Compound; Space group; Case; Theory; Remark; Formation enthalpy [eV]
Sr8Sb5S; I-4; neutral native Sr interstitial, 28-atom cell, from the pure elements; r²SCAN+SOC; doubtful: it includes the strain energy of another functional's geometry; -0.06